DFT results

dissociative electron attachment to gas-phase RhH2Cl yielding RhHCl⁻ + H
functional: PBE0-D3(BJ)//ωB97X-D3(BJ)
remark: not checked against measurements; a species has a lower, rearranged form
thermodynamic energy threshold E_thr at 0 K: 0.43 eV

nitrogen substituting for oxygen in amorphous InGaZnO4 with a low density of 5.53 g/cm³, O site with Ga–O = 1.90 Å and In–O = 2.25, 2.25, 2.32 Å before defect formation
functional: HSE06 (relaxed in HSE06)
remark: a learned potential made the glass; not checked against measurements, and a related check on crystals missed; the RPA puts such levels lower in energy; one site in one model
transition level (+1/−1) below Ec: 0.79 eV